First-principles data

Compound  Space group  Method  Result
monoclinic InCuMgTe2S  No. 8  DFT-r2SCAN  highest Γ-point phonon frequency of the simulation cell 325.1 cm-1; MgCuInTe3–MgCuInS3 mixing energy (Cm endmembers as reference) 39.38 meV per atom
cubic IrTaSi  No. 216  DFT (LDA)  arithmetic mean of the Voigt and Reuss shear moduli 90.48 GPa; polycrystalline Young's modulus (Hill) 240.8 GPa; single-crystal elastic constant C11 324.5 GPa; single-crystal elastic constant C12 192.8 GPa; single-crystal elastic constant C44 112.0 GPa